HSE06 on r²SCAN geometries predicts that a Ga atom (bonded to 4 O; 3.80 Å from the defect) at interstitial H (charge +1; as a hydroxyl; nearest metals In at 2.7 Å, In at 2.8 Å, In at 3.0 Å, Ga at 3.2 Å and Ga at 3.3 Å) in amorphous InGaZnO₄ with a low mass density of 5.53 g cm⁻³ (remark: such values missed their lab check; a learned potential made the glass; includes a lasting rearrangement of the glass) has a ⁷¹Ga quadrupole coupling constant (C_Q) of 15.2 MHz. HSE06 on r²SCAN geometries predicts that a Ga atom (bonded to 4 O; 3.29 Å from the defect) at interstitial H (charge +1; as a hydroxyl; nearest metals Zn at 2.3 Å, Ga at 2.4 Å, Zn at 2.5 Å, Ga at 2.6 Å and Zn at 3.1 Å) in a-In–Ga–Zn–O with cation ratio In:Ga:Zn = 1:1:4 (remark: such values missed their lab check; a learned potential made the glass; includes a lasting rearrangement of the glass) has a ⁷¹Ga quadrupole coupling constant (C_Q) of 12.0 MHz.